[PW91] Pb4GeSe3Te2 (Cm): theoretical band gap = 0.47 eV
[HSE06] anatase hafnium(IV) oxide (I4_1/amd): theoretical band gap = 6.06 eV [experiment: HfO2 (amorphous): band gap 5.7 eV (electron energy loss spectroscopy)]